Relaxed structures from a DFT study of interstitial Ga at the Lomer edge dislocation in Si (Fd-3m)

They can include metastable forms and reference structures, such as a clean host or a free molecule. Learned potentials proposed many of the starting structures, and made any amorphous part.

The defect in the dipole's cell (GaSi560, charge -1), relaxed in r2SCAN:
561
Lattice="19.118 -19.3038 -1.9265 19.1181 19.3038 1.9234 0 0 15.3992" pbc="T T T"
Si 27.289 -6.082 -0.053
Si 29.22 -4.643 -0.083
Si 19.226 -17.237 0.005
Si 21.235 -15.858 0.002
Si 17.433 -15.807 0.005
Si 15.893 -11.681 0.005
Si 19.635 -11.729 0.002
Si 23.466 -11.734 -0.005
Si 12.125 -11.565 0.005
Si 25.439 -10.373 -0.012
Si 14.046 -10.298 0.003
Si 17.78 -10.319 0.002
Si 21.552 -10.339 -0.003
Si 8.271 -6.478 0.002
Si 12.107 -6.477 0.002
Si 15.812 -6.315 0
Si 19.507 -6.199 -0.005
Si 23.361 -6.18 -0.017
Si 31.256 -6.014 0.001
Si 10.188 -5.241 0.001
Si 6.49 -5.026 0.002
Si 13.887 -5.026 0.001
Si 17.557 -4.816 -0.001
Si 21.362 -4.809 -0.006
Si 25.235 -4.753 -0.019
Si 33.339 -4.717 0.016
Si 9.003 -1.246 0.001
Si 11.382 -1.245 0.001
Si 5.423 -0.763 0.002
Si 14.963 -0.761 -0.003
Si 1.564 -0.701 0.004
Si 18.825 -0.706 -0.004
Si 22.683 -0.665 -0.009
Si 35.939 -0.655 0.005
Si 26.611 -0.566 -0.008
Si 32.085 -0.476 0.008
Si 28.69 -3.409 1.841
Si 18.897 -18.578 1.934
Si 17.606 -14.46 1.937
Si 21.406 -14.49 1.928
Si 19.549 -13.089 1.93
Si 23.401 -13.132 1.923
Si 15.832 -12.991 1.933
Si 10.191 -9.019 1.928
Si 14.043 -9.014 1.929
Si 17.775 -8.985 1.927
Si 21.543 -8.952 1.923
Si 25.433 -8.941 1.913
Si 29.298 -8.919 1.914
Si 8.26 -7.753 1.928
Si 12.12 -7.751 1.928
Si 15.885 -7.625 1.927
Si 19.615 -7.561 1.924
Si 23.455 -7.567 1.919
Si 27.348 -7.49 1.907
Si 10.19 -3.996 1.927
Si 6.593 -3.727 1.928
Si 13.788 -3.726 1.926
Si 17.342 -3.463 1.924
Si 21.113 -3.448 1.921
Si 24.929 -3.378 1.909
Si 33.633 -3.338 1.944
Si 8.508 -2.478 1.927
Si 11.873 -2.48 1.926
Si 5.009 -2.096 1.929
Si 15.371 -2.095 1.924
Si 19.135 -2.053 1.923
Si 22.916 -2.026 1.918
Si 26.766 -1.982 1.898
Si 35.671 -2.011 1.939
Si 7.949 1.9 1.925
Si 12.445 1.9 1.924
Si 3.957 2.029 1.927
Si 16.441 2.027 1.923
Si 20.298 2.058 1.922
Si 24.092 2.097 1.921
Si 34.587 2.147 1.937
Si 27.642 2.454 1.925
Si 31.02 2.474 1.933
Si 10.196 3.118 1.922
Si 6.056 3.35 1.924
Si 14.338 3.349 1.922
Si 18.284 3.441 1.922
Si 22.111 3.461 1.922
Si 25.712 3.699 1.925
Si 32.942 3.722 1.934
Si 29.323 3.98 1.929
Si 8.255 7.489 1.919
Si 12.127 7.494 1.92
Si 16.033 7.577 1.921
Si 19.875 7.565 1.924
Si 23.615 7.613 1.926
Si 27.38 7.736 1.927
Si 10.188 8.936 1.917
Si 14.055 8.944 1.918
Si 17.953 8.961 1.925
Si 21.726 8.978 1.926
Si 25.457 9.001 1.926
Si 29.311 9.004 1.927
Si 23.682 12.989 1.926
Si 16.109 13.15 1.93
Si 19.979 13.109 1.927
Si 18.122 14.507 1.934
Si 21.934 14.488 1.928
Si 32.047 -1.66 2.019
Ga 29.86 -1.783 3.131
Si 23.468 -11.732 3.848
Si 25.441 -10.37 3.844
Si 31.237 -6.017 3.809
Si 17.556 -4.816 3.85
Si 21.36 -4.808 3.848
Si 25.229 -4.745 3.844
Si 29.176 -4.668 3.819
Si 33.338 -4.728 3.85
Si 22.689 -0.663 3.846
Si 26.631 -0.57 3.822
Si 12.834 0.549 3.85
Si 16.77 0.674 3.849
Si 20.638 0.714 3.849
Si 24.51 0.763 3.841
Si 28.145 1.188 3.829
Si 30.556 1.208 3.845
Si 10.195 4.58 3.847
Si 6.177 4.747 3.849
Si 14.214 4.747 3.848
Si 18.106 4.812 3.848
Si 21.923 4.815 3.848
Si 25.615 5.005 3.849
Si 8.234 6.044 3.846
Si 12.154 6.046 3.846
Si 16.106 6.175 3.847
Si 19.973 6.197 3.849
Si 23.687 6.297 3.849
Si 14.053 10.38 3.841
Si 12.122 11.825 3.835
Si 19.23 -17.234 3.862
Si 21.239 -15.858 3.856
Si 17.464 -15.773 3.893
Si 15.894 -11.68 3.858
Si 19.635 -11.728 3.856
Si 12.124 -11.563 3.855
Si 14.046 -10.298 3.855
Si 17.781 -10.318 3.854
Si 21.552 -10.338 3.85
Si 8.271 -6.479 3.854
Si 12.107 -6.477 3.853
Si 15.811 -6.315 3.854
Si 19.505 -6.199 3.852
Si 23.358 -6.177 3.853
Si 27.268 -6.098 3.869
Si 10.189 -5.241 3.852
Si 6.491 -5.027 3.853
Si 13.887 -5.026 3.852
Si 9.005 -1.246 3.852
Si 11.384 -1.246 3.852
Si 5.431 -0.762 3.854
Si 14.964 -0.761 3.85
Si 1.58 -0.698 3.86
Si 18.827 -0.705 3.85
Si 35.975 -0.642 3.863
Si 32.259 -0.38 3.937
Si 7.558 0.55 3.851
Si 3.632 0.677 3.856
Si 34.282 0.919 3.94
Si 33.025 5.021 3.859
Si 29.316 5.228 3.852
Si 27.394 6.46 3.851
Si 31.236 6.465 3.854
Si 21.724 10.316 3.851
Si 25.456 10.287 3.851
Si 17.953 10.353 3.851
Si 16.036 11.744 3.852
Si 19.881 11.742 3.852
Si 23.614 11.676 3.851
Si 22.151 15.843 3.853
Si 18.368 15.876 3.859
Si 20.361 17.261 3.857
Si 29.329 -2.992 5.613
Si 18.866 -18.584 5.781
Si 21.407 -14.488 5.781
Si 17.619 -14.442 5.812
Si 19.559 -13.077 5.794
Si 23.402 -13.131 5.776
Si 15.831 -12.99 5.785
Si 10.19 -9.02 5.779
Si 14.041 -9.015 5.781
Si 17.773 -8.986 5.781
Si 21.541 -8.954 5.778
Si 25.422 -8.957 5.785
Si 29.302 -8.915 5.765
Si 8.26 -7.753 5.779
Si 12.119 -7.752 5.779
Si 15.883 -7.627 5.779
Si 19.613 -7.564 5.777
Si 23.452 -7.574 5.777
Si 27.333 -7.517 5.786
Si 10.193 -3.994 5.777
Si 6.587 -3.725 5.778
Si 13.8 -3.724 5.777
Si 17.377 -3.458 5.774
Si 21.198 -3.433 5.771
Si 25.143 -3.335 5.763
Si 33.501 -3.324 5.774
Si 8.506 -2.479 5.777
Si 11.881 -2.479 5.777
Si 4.997 -2.097 5.778
Si 15.392 -2.096 5.774
Si 19.184 -2.051 5.774
Si 23.038 -2.018 5.766
Si 35.602 -2.004 5.774
Si 27.041 -1.888 5.754
Si 31.656 -1.836 5.771
Si 7.95 1.9 5.776
Si 12.445 1.9 5.775
Si 3.96 2.03 5.781
Si 16.442 2.027 5.774
Si 20.298 2.058 5.774
Si 24.092 2.095 5.767
Si 27.639 2.44 5.759
Si 31.023 2.465 5.774
Si 10.197 3.119 5.774
Si 14.339 3.349 5.774
Si 6.058 3.35 5.776
Si 18.283 3.442 5.774
Si 22.112 3.461 5.773
Si 25.714 3.695 5.769
Si 32.944 3.721 5.786
Si 29.322 3.968 5.767
Si 8.256 7.49 5.771
Si 12.127 7.494 5.77
Si 16.032 7.579 5.772
Si 19.876 7.564 5.774
Si 23.615 7.613 5.774
Si 27.38 7.736 5.776
Si 10.189 8.937 5.768
Si 14.053 8.947 5.769
Si 17.954 8.961 5.775
Si 21.726 8.978 5.775
Si 25.457 9.002 5.776
Si 29.31 9.004 5.777
Si 23.682 12.988 5.778
Si 16.108 13.144 5.78
Si 19.98 13.108 5.78
Si 18.122 14.505 5.779
Si 21.935 14.487 5.778
Si 34.632 2.194 5.857
Si 29.327 -4.521 7.604
Si 19.21 -17.243 7.707
Si 21.224 -15.864 7.702
Si 17.413 -15.822 7.718
Si 15.889 -11.68 7.709
Si 19.641 -11.719 7.713
Si 23.464 -11.738 7.706
Si 12.119 -11.567 7.707
Si 25.436 -10.379 7.705
Si 14.041 -10.3 7.706
Si 17.779 -10.319 7.706
Si 21.556 -10.335 7.706
Si 8.272 -6.477 7.703
Si 12.111 -6.475 7.702
Si 15.82 -6.312 7.702
Si 19.523 -6.192 7.699
Si 23.392 -6.161 7.693
Si 27.359 -6.015 7.671
Si 31.269 -6.01 7.677
Si 10.191 -5.24 7.702
Si 6.491 -5.027 7.703
Si 13.893 -5.025 7.702
Si 17.57 -4.815 7.699
Si 21.387 -4.804 7.695
Si 25.285 -4.736 7.684
Si 33.343 -4.727 7.693
Si 9.004 -1.245 7.701
Si 11.384 -1.245 7.701
Si 5.42 -0.764 7.703
Si 14.97 -0.762 7.699
Si 1.555 -0.703 7.707
Si 18.839 -0.707 7.698
Si 22.713 -0.665 7.693
Si 35.924 -0.656 7.705
Si 26.65 -0.547 7.682
Si 32.02 -0.523 7.715
Si 7.553 0.548 7.701
Si 12.838 0.548 7.699
Si 3.617 0.673 7.704
Si 16.777 0.672 7.698
Si 20.65 0.712 7.697
Si 24.521 0.77 7.695
Si 34.142 0.806 7.728
Si 28.135 1.223 7.695
Si 30.522 1.234 7.7
Si 10.196 4.581 7.698
Si 6.178 4.748 7.701
Si 14.214 4.748 7.698
Si 18.105 4.813 7.698
Si 21.923 4.816 7.698
Si 25.613 5.004 7.694
Si 33.02 5.025 7.708
Si 29.314 5.219 7.695
Si 8.236 6.044 7.698
Si 12.155 6.047 7.697
Si 16.106 6.176 7.698
Si 19.973 6.198 7.699
Si 23.686 6.298 7.698
Si 27.394 6.457 7.698
Si 31.23 6.464 7.703
Si 21.726 10.313 7.702
Si 25.456 10.285 7.702
Si 14.046 10.389 7.69
Si 17.954 10.351 7.701
Si 16.038 11.741 7.701
Si 19.883 11.739 7.703
Si 23.615 11.675 7.702
Si 12.118 11.848 7.678
Si 22.13 15.844 7.703
Si 18.314 15.877 7.704
Si 20.329 17.258 7.704
Si 18.859 -18.588 9.631
Si 17.6 -14.463 9.631
Si 21.397 -14.498 9.627
Si 19.545 -13.093 9.627
Si 23.392 -13.144 9.622
Si 15.825 -12.996 9.632
Si 10.191 -9.019 9.628
Si 14.044 -9.013 9.628
Si 17.779 -8.982 9.628
Si 21.553 -8.944 9.625
Si 25.449 -8.926 9.614
Si 29.311 -8.907 9.612
Si 8.26 -7.753 9.628
Si 12.12 -7.751 9.627
Si 15.887 -7.625 9.627
Si 19.622 -7.559 9.624
Si 23.468 -7.561 9.618
Si 27.373 -7.462 9.602
Si 10.192 -3.994 9.627
Si 6.584 -3.724 9.627
Si 13.802 -3.723 9.626
Si 17.382 -3.458 9.623
Si 21.208 -3.434 9.62
Si 25.159 -3.341 9.611
Si 33.47 -3.335 9.624
Si 29.317 -3.103 9.579
Si 8.504 -2.479 9.626
Si 11.88 -2.479 9.626
Si 4.99 -2.098 9.628
Si 15.396 -2.097 9.623
Si 19.19 -2.051 9.622
Si 23.05 -2.02 9.616
Si 35.577 -2.013 9.627
Si 27.056 -1.895 9.605
Si 31.581 -1.881 9.63
Si 7.945 1.898 9.625
Si 12.446 1.899 9.623
Si 3.949 2.026 9.629
Si 16.444 2.026 9.623
Si 20.301 2.057 9.621
Si 24.096 2.098 9.62
Si 27.631 2.461 9.62
Si 31.01 2.47 9.627
Si 10.196 3.117 9.623
Si 6.052 3.347 9.625
Si 14.34 3.349 9.623
Si 18.285 3.442 9.622
Si 22.112 3.461 9.624
Si 25.708 3.707 9.623
Si 32.929 3.721 9.632
Si 29.316 3.98 9.626
Si 8.259 7.492 9.622
Si 12.129 7.495 9.621
Si 16.03 7.581 9.621
Si 19.875 7.565 9.624
Si 23.616 7.609 9.625
Si 27.38 7.731 9.626
Si 10.194 8.94 9.617
Si 14.052 8.951 9.617
Si 17.954 8.961 9.625
Si 21.728 8.976 9.626
Si 25.458 8.998 9.626
Si 29.307 9.003 9.628
Si 23.683 12.989 9.627
Si 16.114 13.146 9.624
Si 19.98 13.109 9.627
Si 18.12 14.503 9.627
Si 21.933 14.487 9.627
Si 34.55 2.121 9.651
Si 19.633 -11.73 11.549
Si 23.464 -11.738 11.538
Si 25.437 -10.379 11.528
Si 21.551 -10.342 11.543
Si 19.522 -6.193 11.547
Si 23.389 -6.163 11.542
Si 27.344 -6.03 11.535
Si 31.271 -6.02 11.537
Si 17.569 -4.816 11.548
Si 21.385 -4.805 11.545
Si 25.279 -4.737 11.538
Si 29.308 -4.554 11.518
Si 14.97 -0.762 11.548
Si 18.839 -0.707 11.546
Si 22.712 -0.667 11.541
Si 26.659 -0.552 11.536
Si 7.55 0.547 11.55
Si 12.837 0.548 11.548
Si 16.776 0.672 11.547
Si 20.649 0.713 11.545
Si 24.523 0.763 11.543
Si 10.196 4.579 11.547
Si 6.176 4.745 11.548
Si 14.214 4.748 11.547
Si 18.104 4.814 11.546
Si 21.921 4.817 11.548
Si 8.235 6.042 11.545
Si 12.155 6.046 11.545
Si 16.104 6.177 11.546
Si 19.971 6.199 11.549
Si 14.053 10.385 11.544
Si 16.038 11.744 11.55
Si 12.131 11.843 11.531
Si 19.214 -17.243 11.555
Si 21.226 -15.865 11.552
Si 17.422 -15.813 11.55
Si 15.891 -11.681 11.554
Si 12.123 -11.564 11.555
Si 14.045 -10.298 11.552
Si 17.779 -10.32 11.55
Si 8.271 -6.477 11.552
Si 12.11 -6.475 11.552
Si 15.819 -6.312 11.551
Si 10.19 -5.24 11.551
Si 6.49 -5.026 11.552
Si 13.892 -5.025 11.551
Si 33.338 -4.729 11.553
Si 9.002 -1.245 11.55
Si 11.383 -1.244 11.551
Si 5.416 -0.764 11.552
Si 1.549 -0.705 11.555
Si 35.914 -0.662 11.555
Si 31.976 -0.544 11.571
Si 3.612 0.672 11.553
Si 34.115 0.78 11.567
Si 28.127 1.231 11.55
Si 30.512 1.239 11.556
Si 25.614 5.002 11.554
Si 33.015 5.018 11.559
Si 29.31 5.218 11.557
Si 23.686 6.296 11.552
Si 27.392 6.458 11.553
Si 31.228 6.461 11.556
Si 21.725 10.315 11.55
Si 25.457 10.285 11.55
Si 17.953 10.353 11.55
Si 19.882 11.741 11.552
Si 23.615 11.675 11.551
Si 22.122 15.844 11.552
Si 18.298 15.873 11.554
Si 20.316 17.255 11.553
Si 25.423 -8.958 13.447
Si 27.333 -7.515 13.438
Si 18.875 -18.584 13.481
Si 17.604 -14.463 13.477
Si 21.404 -14.491 13.474
Si 19.547 -13.091 13.475
Si 23.399 -13.133 13.469
Si 15.83 -12.993 13.479
Si 10.19 -9.019 13.478
Si 14.042 -9.015 13.477
Si 17.773 -8.986 13.474
Si 21.539 -8.957 13.466
Si 29.301 -8.917 13.464
Si 8.26 -7.753 13.477
Si 12.119 -7.752 13.476
Si 15.884 -7.626 13.475
Si 19.614 -7.564 13.47
Si 23.451 -7.577 13.459
Si 10.191 -3.994 13.476
Si 6.583 -3.725 13.477
Si 13.799 -3.723 13.475
Si 17.376 -3.459 13.472
Si 21.198 -3.435 13.469
Si 25.139 -3.344 13.464
Si 33.472 -3.333 13.483
Si 29.302 -3.105 13.46
Si 8.504 -2.479 13.475
Si 11.879 -2.479 13.475
Si 4.991 -2.097 13.478
Si 15.392 -2.096 13.473
Si 19.183 -2.051 13.471
Si 23.036 -2.018 13.467
Si 35.581 -2.011 13.483
Si 27.037 -1.9 13.463
Si 31.588 -1.878 13.518
Si 7.946 1.899 13.474
Si 12.444 1.9 13.472
Si 3.951 2.026 13.476
Si 16.441 2.027 13.471
Si 20.295 2.059 13.468
Si 24.09 2.095 13.468
Si 34.57 2.134 13.472
Si 27.631 2.44 13.493
Si 31.007 2.464 13.488
Si 10.195 3.117 13.471
Si 6.053 3.347 13.473
Si 14.338 3.349 13.472
Si 18.282 3.443 13.47
Si 22.108 3.461 13.47
Si 25.71 3.697 13.481
Si 32.93 3.715 13.483
Si 29.311 3.971 13.484
Si 8.258 7.492 13.467
Si 12.128 7.496 13.469
Si 16.032 7.579 13.472
Si 19.875 7.565 13.474
Si 23.615 7.613 13.475
Si 27.38 7.735 13.477
Si 10.192 8.942 13.464
Si 14.054 8.949 13.47
Si 17.953 8.962 13.475
Si 21.726 8.978 13.475
Si 25.457 9.001 13.476
Si 29.309 9.004 13.477
Si 23.681 12.989 13.476
Si 16.111 13.145 13.477
Si 19.978 13.109 13.477
Si 18.116 14.502 13.479
Si 21.931 14.486 13.477
Si 7.554 0.549 15.399
Si 12.833 0.549 15.397
Si 3.622 0.675 15.402
Si 16.769 0.673 15.396
Si 20.634 0.716 15.392
Si 24.5 0.763 15.392
Si 34.17 0.824 15.393
Si 28.131 1.189 15.418
Si 30.525 1.227 15.418
Si 10.195 4.58 15.395
Si 6.177 4.747 15.397
Si 14.214 4.748 15.396
Si 18.106 4.811 15.396
Si 21.922 4.816 15.397
Si 25.613 5.006 15.402
Si 33.022 5.02 15.406
Si 29.315 5.226 15.404
Si 8.235 6.043 15.393
Si 12.154 6.047 15.394
Si 16.107 6.174 15.396
Si 19.972 6.198 15.398
Si 23.685 6.298 15.4
Si 27.393 6.46 15.402
Si 31.235 6.464 15.403
Si 21.724 10.315 15.4
Si 25.456 10.286 15.4
Si 14.049 10.385 15.396
Si 17.952 10.353 15.401
Si 16.036 11.745 15.403
Si 19.881 11.74 15.402
Si 23.614 11.676 15.4
Si 12.12 11.842 15.396
Si 22.123 15.844 15.402
Si 18.301 15.874 15.406
Si 20.318 17.256 15.404
